## rhombohedral Li2Ti2CO2 (R-3m)
derived from our DFT code (r2SCAN) and from harmonic phonons (PBEsol) results
harmonic heat capacity per volume at 298 K by PBEsol: 3.22 MJ/(m³·K)

## orthorhombic LiNi3O4 (Cmmm)
derived from our DFT code (r2SCAN+U) and from harmonic phonons (PBEsol) results
harmonic heat capacity per volume at 298 K by PBEsol: 3.88 MJ/(m³·K)

## tetragonal ZrNi2P2 (I4/mmm)
derived from our DFT code (r2SCAN) and from harmonic phonons (PBEsol) results
harmonic heat capacity per volume at 298 K by PBEsol: 2.83 MJ/(m³·K)

## tetragonal NbBe2B2 (I4/mmm)
derived from VASP (r2SCAN) and from harmonic phonons (PBEsol) results
harmonic heat capacity per volume at 298 K by PBEsol: 3.04 MJ/(m³·K)